Within B3LYP-D4/C-PCM with no outer waters, [In(C₆H₄O₂)₃]3- in aqueous media (distorted octahedral, singlet, ligand bound by 6 phenolic O; ligand, in any protonation state: catecholate) is found to have a zero-point energy of 675.8 kJ/mol and a coordination number of In of 6.